Calculated properties

RPBE//rev-vdW-DF2 predicts that SiCl/Ti5Si3(0001), Si/Ti-terminated surface (cell cross-section 1.44 nm^2) (remark: not checked against measurements; at best metastable in rev-vdW-DF2) has a mean energy of formation per adspecies at a surface density of 6.9 nm⁻², relative to SiH4(g), HCl(g) and H2(g) of -0.84 eV and a mean energy of formation per adspecies at a surface density of 9.0 nm⁻², relative to SiH4(g), HCl(g) and H2(g) of -0.67 eV.
PBEsol on rescaled r2SCAN geometries gives S trapped at a vacancy of Ti in TiC (Fm-3m) (S next to 5 Ti and 6 C, host C displaced off the lattice sites, including the vacancy's formation, S taken from S2 gas, removed Ti referred to the pure element) (remark: not checked against measurements) a dissolution energy neglecting zero-point vibrations of 4.39 eV and a ZPE-corrected solution energy (ZPE from r2SCAN) of 4.45 eV.
r2SCAN+rVV10 on rev-vdW-DF2 geometries gives an ordered monolayer of the carboxylic acid C5H10O2 (R-COOH → RCOO* + ½ H2, R = butyl) on bare NiAl(110) (remark: not checked against measurements; a small difference, which magnifies errors) a ΔE per added molecule (3.46 → 4.33 molecules/nm², ΔE < 0 favorable) of -1.9 eV.
RPBE-D3(0) on r2SCAN+rVV10 geometries gives one bromine atom on suspended monolayer 1H-MoS2 with a single top-side sulfur vacancy (where it ends up when dropped from above) a total spin magnetic moment of 1 Bohr magnetons.
rev-vdW-DF2 predicts that the reaction SiF3I* → SiF3* + I* on Si-terminated Mo5Si3(110) (remark: not checked against measurements) has a reaction energy relative to isolated adsorbed species, without coadsorbate interactions of -1.86 eV.
HSE06 on r2SCAN geometries gives an In atom (bonded to 5 O at 2.06 to 2.30 Å) in a-InGaZnO (In:Ga:Zn = 1:2:1) (defect-free, melt-quenched sample 7) (remark: such values missed their lab check, which had only other elements; a learned potential made the glass) a quadrupole coupling constant C_Q of ¹¹⁵In of 246 MHz.
r2SCAN+rVV10 predicts that initially bare tetragonal SrTiO3(001), TiO2-ended, after replacing 0.8 O per nm² by 2 F each (1.21 nm² cell) has a broken back-bond count per simulation cell of 0.
LAK on r2SCAN geometries gives Se-doped BAs (F-43m, 6.25% of As sites substituted, 2.3×10²¹ cm⁻³) (periodic charge-neutral doping, pristine r2SCAN lattice constants, SOC not included) (remark: not checked against measurements) a band velocity at EF normalised to the undoped value after correction for band folding by the dopant array of 0.97, a Fermi-surface spectral weight of the unfolded band of 89 %, a Se band character at EF of 9.0 % and a contribution of the replaced host atom to the band at the Fermi surface before doping of 3.5 %.
harmonic transition-state theory on RPBE//rev-vdW-DF2 predicts that the reaction Rh(hfac)(CO)2* → Rh(CO)2* + hfac* on Rh(211) precovered with 5.6 CO per nm² (1.78 nm² cell, hfac: hexafluoroacetylacetonate) (remark: the barrier may be too high, as the path starts above the reactants' lowest state; DFT didn't follow the whole path; may be too fast, as any rise to the separated fragments isn't counted; the reactant is unbound in this method, so this means little) has a log10 kf(200 °C) in s⁻¹ of 0.8, a log10 kf(300 °C) in s⁻¹ of 3.0 and a log10 kf(400 °C) in s⁻¹ of 4.6.
DD-r2SCAN gives a H interstitial complexed with a Zn substitutional on Al (H(i)–Zn(Al)) in alpha-Al2O3 (#167) (total spin moment of 1 μB in the -1 charge state and 0 μB in the -2 charge state) (remark: one charge is never the lowest (negative U); the pair isn't bound at some charges) a (-/2-) double acceptor level above the valence band of 6.38 eV and a (-/2-) double acceptor level below the conduction band of 3.77 eV.
DFT-HSE06 gives an O interstitial complexed with antisite Si on the C sublattice (O(i)–Si(C)) in 4H-SiC (h configuration on the C sublattice, M(q = -1) = 1 μ_B, M(q = -2) = 0 μ_B) (remark: one charge is never the lowest (negative U)) a mass-weighted structural difference ΔQ = (Σ mi ΔR_i²)^½ between charge states -1 and -2 of 1.94 amu^½ Å and a peak atomic displacement for the -1/-2 charge-state pair of 0.25 Å.
r2SCAN+rVV10 gives one Pb atom on free-standing monolayer 1H-MoS2 with O in place of one S of the upper face (at the transition state for passing through) a nearest-neighbor Pb–Mo distance of 2.46 Å and an E_def of the sheet of 8.19 eV.
DFT-HSE06 predicts that a Ga vacancy near the interface between HfO2 and GaN(0001) (4.2 Å into GaN from interface 2, N-polarity (000-1) face of GaN touching HfO2, 4 bonds to N) (remark: one site in one model; the defect moves or rebonds away from this site; this method missed its lab check) has a Fermi-contact term A_iso for N-14, atom of highest spin density, q = +4 of 33.0 MHz.
ωB97X-D3(BJ) predicts that the transition state of the gas-phase ligand exchange Cu(acac)2 + Al(C2H5)3 → Cu(C2H5)(acac) + Al(C2H5)2(acac) (doublet path, step 2 of 2; acac: acetylacetonate) has an aluminum–oxygen distance for the bond that the reaction forms of 1.83 Å and a Mayer bond order (MBO) of the Al–O bond created during the reaction of 0.89.
DFT-r2SCAN predicts that a S substitutional on N complexed with a S substitutional on N (S(N)–S(N)) in cubic BN (in the q = 0 charge state) (remark: such values missed their lab check, which had only other elements) has a B 1s initial-state CLS (binding-energy scale, perfect-crystal reference) of one atom at a distance of 1.5 Å from the defect centre of -1.85 eV, a mean B 1s BE shift vs. defect-free bulk in the initial-state approximation (2 atoms 2.2 Å from the defect centre, lower-valued of 2 groups at this distance) of 0.01 eV, a mean B 1s BE shift vs. defect-free bulk in the initial-state approximation (2 atoms 2.2 Å from the defect centre, higher-valued of 2 groups at this distance) of 0.29 eV, a B 1s initial-state CLS (binding-energy scale, perfect-crystal reference) of one atom at a distance of 2.8 Å from the defect centre of 0.48 eV, a B 1s ΔBE (initial state, defective minus perfect crystal, 2-atom average at 2.9 Å from the defect center) of -0.09 eV and a B 1s initial-state CLS (binding-energy scale, perfect-crystal reference) of one atom at a distance of 3.0 Å from the defect centre of -0.98 eV.
r2SCAN-D4/SMD//B3LYP-D4 predicts that the aqueous cleavage of the Si-O bond of Si(C(CH3)3)(CH3)2-OSiH3 (a cluster model of a silylated oxide or low-k film) by water (helped by H3PO4) (1 M etchant, +3 explicit H2O, direct reaction, no adduct formed) (remark: this method missed its lab check) has a G_rel of the reactant complex (RC) at 25 °C, with the infinitely separated reactants set to zero of 21.6 kJ mol⁻¹, an activation free energy with respect to the isolated reactants at 25 °C (Si–O scission with new Si–O bond formation and 2 H transfers) of 124.0 kJ mol⁻¹ and a Gibbs energy ΔG of the post-reactive complex relative to the reactants at infinite separation (25 °C) of 26.6 kJ mol⁻¹.
ωB97X-D3(BJ) gives the activated complex through which PtHCl(CO)2 and SiH4 exchange ligands in the gas phase to form PtH2(CO)2 and SiH3Cl (singlet channel, step 1 out of 2) an unsigned imaginary frequency νi of 167 1/cm, a length of the additional Pt-Si bond between the two reactants of 2.64 Å, a Mayer bond order (MBO) of the additional Pt–Si bond linking the reactants of 0.33 and a Hirshfeld partial charge summed over the first reactant's atoms of 0.01 e.
DFT-r2SCAN gives an O atom (bonded to 2 Ga and 1 Zn; 2.79 Å from the defect) at interstitial H (charge -1; as H on metal; nearest metals Ga at 1.6 Å, Zn at 2.1 Å, Zn at 2.8 Å, Ga at 2.9 Å and Zn at 3.5 Å) in amorphous oxide of Ga and Zn in the atomic ratio 2:1 (remark: not checked against measurements; a learned potential made the glass; usually not the lowest form at this charge; includes a lasting rearrangement of the glass; without the cell's charged background, about 0.2 eV higher per unit of positive charge; with the core hole its sign may differ) an initial-state O 1s core-level shift (CLS) from the mean O binding energy in the defect-free film of -0.53 eV and an initial-state contribution to the O 1s binding energy shift, referenced to the same atom with no defect present of -0.05 eV.
optB88-vdW//rev-vdW-DF2 predicts that the loss of one H atom from adsorbed CH3CH(CH3)OH to the Mo(110) surface, leaving CH3CH(CH2)OH* and H*, at a chlorine precoverage of 8.0 atoms per nm² (cell cross-section 1.12 nm^2) (remark: the same calculation in rev-vdW-DF2 missed its lab check on clean surfaces' barriers; the layer rearranges into a higher form than its reference, and a lower one may exist; the barrier may be too high, as the path starts above the reactants' lowest state) has an activation energy (Ea) relative to the adsorbed reactant state of 1.77 eV.
r2SCAN on HSE06 geometries predicts that a Mg substitutional on Zr complexed with a Cl substitutional on O (Mg(Zr)–Cl(O)) in baddeleyite (ZrO2) (charge -2, spin 1/2, on the O site with 3 Zr at a mean 2.09 Å, about C1 symmetry, nucleus: Zr with 7 O at 2.04 to 2.30 Å, 5.63 Å from the atom with the most spin) (remark: hardly checked against measurements for such a metal; much of the isotropic part may be the PAW potential's error; the isotropic part is numerically unsure by about 3 MHz; the orbital term is left out, and may be large; the isotropic part lacks core polarization; in a test radical the isotropic part was over 25% off the all-electron value) has an isotropic component of the ⁹¹Zr hyperfine tensor of -5.35 MHz.
r2SCAN on r2SCAN+rVV10 geometries predicts that a free-standing (011) slab of monoclinic (P21/c) Hf0.5Zr0.5O2 with 8 cation layers (Hf and Zr ordered in alternating planes, 1 × (O → 2 Cl) per face per 38 Å² surface cell) (remark: not checked against measurements) has a surface energy σ (mean of both faces, relative to the crystal and free HCl and H2O at 0 K) of 0.5 J/m², an E_form referenced to monoclinic P21/c bulk and free molecular HCl and H2O at 0 K of 151.4 meV per cation, an E_sub per substitution of 2 Cl for one O on the pristine slab, using HCl and producing H2O (negative when energetically favoured) of -2.698 eV and an absolute electrostatic potential energy difference between the vacuum regions on either side of the slab of 0.04 eV.
RPBE predicts that GaSb (#216) (under (111)[-1-12] shear, all other stress components relaxed) (remark: not checked against measurements) has a shear strain (engineering) at peak stress of 26.2 %.
DFT-HSE06 predicts that an O vacancy holding one H in amorphous In-Si oxide (In:Si = 5:1) (sample of 11 electron-trapping sites, Fermi energy at the conduction band edge) (remark: a learned potential made the glass; not checked against measurements) has a site fraction with stable q = +1 of 100 %.
ωB97X-D3(BJ) gives the gas-phase Nb(CH3)2Cl3···Al(CH3)3 adduct formed prior to ligand exchange to Nb(CH3)3Cl2 and Al(CH3)2Cl (singlet state) an aluminum–chlorine distance for the bond that the reaction forms of 2.60 Å and a Mayer bond order (MBO) of the Al–Cl bond created during the reaction of 0.26.
rev-vdW-DF2 predicts that a CO overlayer on the Al/Cu-terminated θ-CuAl2(101) surface (cell cross-section 1.41 nm^2) (remark: not checked against measurements; the surface itself rearranges; at best metastable in rev-vdW-DF2; a forced packing, past saturation) has an average binding energy per adsorbate at 17.1 per nm², with negative meaning bound of -0.41 eV.
r2SCAN on HSE06 geometries gives a Si substitutional on Hf complexed with a Ca substitutional on Hf (Si(Hf)–Ca(Hf)) in baddeleyite-type HfO2 (charge -1, spin 1/2, about C1 symmetry, nucleus: Hf with 7 O at 2.02 to 2.33 Å, 3.54 Å from the atom with the most spin) (remark: this charge is never the stable one; the isotropic part lacks core polarization) a ¹⁷⁷Hf isotropic hyperfine parameter a_iso of -11.2 MHz and a ¹⁷⁷Hf anisotropic hyperfine parameter b (A∥ = a + 2b) of 0.65 MHz.
DFT-r2SCAN predicts that zinc blende Zn0.67Mg0.33O doped with Sc on 4.17% of cation sites, charge-compensated by cation vacancies on 2.08% of cation sites (fully relaxed Zn29Mg16Sc2O48 supercell, one special quasi-random structure) (remark: not checked against measurements) has a ΔE vs. wurtzite (B4) of 43.2 meV per formula unit.
DFT-PBEsol gives Br randomly substituted for Ir in Ir (#225) (concentration of 2.9 per 100 host sites) a closest Br···Br contact of 2.87 Å, a d_min(Br–Ir) of 2.39 Å and a closest Ir···Ir contact of 2.60 Å.
LAK on r2SCAN geometries predicts that α-Ga2O3 (R-3c) with F on 2.08% of the O sites (1.3×10²¹ cm⁻³) (periodic array of neutral dopants, at the undoped r2SCAN lattice, no spin-orbit coupling) (remark: not checked against measurements) has an electron Fermi energy (EF − Ec) with the donors replaced by host atoms and their electrons compensated by jellium of 1.261 eV.
DFT-HSE06 gives an Ir substitutional on Si (Ir(Si)) in zircon (ZrSiO4) (remark: spin-orbit coupling matters here, and is left out; less sure for a partly filled d or f shell; the host's gap may be too narrow) a (3+/2+) triple donor level above the valence band of 0.31 eV, a (3+/2+) triple donor level below the conduction band of 6.15 eV, a (2+/+) double donor level above the valence band of 1.29 eV, a (2+/+) double donor level below the conduction band of 5.17 eV, a (+/0) donor level above the valence band of 2.19 eV and a (+/0) donor level below the conduction band of 4.27 eV.
DFT-PBEsol gives (Y, V) co-doped rutile TiO2 with 1 Y and 1 V on Ti sites in 16 formula units (most stable of the configurations tested, unstressed, monoclinic Cm, axes as in ideal rutile with a ≤ b) (remark: not checked against measurements; the rutile cell can't hold a distortion that may lower it; its symmetry isn't settled) a lattice parameter a of 4.626 Å, a b of 4.626 Å, a lattice constant c of 2.972 Å, a V_cell/Z of 31.79 Å^3 and a maximum absolute deviation of the lattice angles α, β, γ from 90° of 0.9 deg.
DFT-PBEsol gives the band of the umbrella of CH3 bonded to O (3 modes per cell) at the reacting site after the step Hf-O-H* + Ti(OMe)4 → Hf-O-Ti(OMe)3* + MeOH (earlier: HfCl4 binds at O-H and loses Cl as HCl, then H2O replaces the grafted group's Cl with OH, releasing HCl (three times)) on α-cristobalite SiO2(101) with 4.9 single silanols per nm² (1.6 nm² cell) (remark: such values missed their lab check in r2SCAN+rVV10; the product may have lower forms) an intensity-weighted band center in the harmonic approximation of 1402 1/cm.